* CaBa2F8 in Cm, No. 8: DFT (r2SCAN) (remark: without LO-TO splitting) highest-frequency Γ mode without LO–TO splitting 361 cm⁻¹